First-principles data

r2SCAN+U+rVV10 gives monoclinic CrF9Ti2 (C2, monoclinic) a volume per atom of 14.7 Å³ per atom.
r²SCAN gives rutile F2Mg a magnetization M of 0.00 Bohr magnetons per atom.
r²SCAN gives monoclinic BeMgN4Si2 (Pc, monoclinic) a volume per atom of 9.5 Å³ per atom.
r²SCAN predicts that tetragonal HoO6OsSr2 (I4/m, tetragonal) has a formation enthalpy of -2.77 eV/atom.